First-principles data

| Crystal | System | Theory | Remark | Minimum bond length from adsorbed-species hydrogen to surface boron [Å] |
|---|---|---|---|---|
| atomic H adsorbed on Ir(111) precovered with 23.3 B per nm² | 1.03 nm² cell | rev-vdW-DF2 | the search may have missed a lower arrangement of the layer | 1.20 |